First-principles data

According to hybrid DFT (HSE06), a S substitutional on F in F6Rb2Zr (P-3m1, no. 164) (1 of 18 replaced) has a calculated widest gap near the Fermi level of 3.500 eV, a calculated gap between filled and empty levels of 2.170 eV, a net spin moment of the cell of 1 μB and a largest spin moment on one atom of 0.724 μB. According to M06-HF, LaSeTeTl (R3m, no. 160) has a calculated widest gap near the Fermi level of 6.388 eV and a calculated gap between filled and empty levels of 6.388 eV. In experiments on undoped MgO3Ti (geikielite, R-3), the band gap is 3.7 eV. At the HISS level, a Sn substitutional on Mg in geikielite (MgO3Ti) (1 of 8 replaced) shows a calculated widest gap near the Fermi level of 3.466 eV and a calculated gap between filled and empty levels of 2.579 eV. According to mBJ, HgMgS6Zn4 (P3m1, no. 156) has a calculated widest gap near the Fermi level of 2.155 eV and a calculated gap between filled and empty levels of 2.155 eV.